C3HSe (P-1, no. 2) by r2SCAN+D4 -> formation energy 0.26 eV per atom